1. KSe2Y (R-3m, No. 166): HSE06 calculated least direct gap 3.67 eV
2. FeO (P42/mmc): r2SCAN+U calculated least direct gap 1.44 eV